Simulation summary

With HISS, we obtain for a Si dangling bond (backed by three Si, a centre of the Pb family) near the interface of Si(111)/SiO2 interface (0.8 Å into the Si from interface 2) (remark: one site in one model; shallow levels aren't counted) a stable defect charge at EF − EV = 0, with EV that of Si of 1 e and a thermodynamically stable charge state for EF at the Si CBM of -1 e.